Calculated properties

H_i defect in amorphous Sn-Zn oxide, cation ratio Sn:Zn = 1:1 by DD-PBE0 (remark: a learned potential made the glass; not checked against measurements) => site-to-site spread (SD) of the lowest single-hop O–O proton transfer barrier, q = +1 0.24 eV
single F-for-O substitution in an amorphous oxide with cation composition In:Ga:Zn = 3:1:2 by HSE06 (remark: a learned potential made the glass; not checked against measurements; a lower hop is often missed; one hop doesn't show how mobile it is; the sites that gave a value needn't be typical) => SD of the lowest hop barrier over sites, F hopping at charge +1 0.52 eV
H_i defect in amorphous In-W oxide, cation ratio In:W = 14:1 by r2SCAN (remark: a learned potential made the glass; not checked against measurements) => site-to-site spread (SD) of the lowest single-hop O–O proton transfer barrier, q = +1 0.22 eV
H_O (one H on an O site) in amorphous Ga-Sn-Zn oxide with Ga:Sn:Zn = 1:2:4 by HSE06 (remark: a learned potential made the glass; not checked against measurements) => σ_sites of the minimum single-hop barrier for H moving from a metal to a hydroxyl, q = +1 0.69 eV, standard deviation over sites of the lowest single-hop migration barrier for H moving between metal atoms, charge state +1 0.84 eV
O at an interstitial site in amorphous In-Ga-Zn oxide (In:Ga:Zn = 1:1:4 at. ratio) by DD-PBE0 (remark: a learned potential made the glass; not checked against measurements; it may sooner change its charge at most sites; a lower hop is often missed) => standard deviation over sites of the lowest single-hop barrier (charge 0, the O-O bond passes to another pair of O) 0.36 eV